monoclinic O2Si in C2/m by r²SCAN => formation energy -3.00 eV atom⁻¹; vs measured: O2Si (α): formation enthalpy -910.86 kJ/mol (298 K)
alpha-Fe2O3 in R-3c by r²SCAN+U => formation energy -1.70 eV atom⁻¹; vs measured: formation enthalpy -824 kJ/mol, or -1.71 eV/atom (trigonal)
Ba2ZrTeO6 in R3m by r²SCAN => formation energy -2.70 eV atom⁻¹
trigonal Ge2N7Ti4 in P-3m1 by r²SCAN => formation energy -1.24 eV atom⁻¹
cubic AcCoO3 (actinium cobalt oxide) in Pm-3m by r²SCAN => formation energy -2.52 eV atom⁻¹
tetragonal intermetallic Zr2TiAu4 in I4/mmm by r²SCAN => formation energy -0.54 eV atom⁻¹
tetragonal Ta3As2 (tantalum arsenide) in I4/mmm by r²SCAN+rVV10 => formation energy -0.48 eV atom⁻¹
tetragonal intermetallic Fe2IrAg4Au5 in P4/mmm by r²SCAN => formation energy -0.06 eV atom⁻¹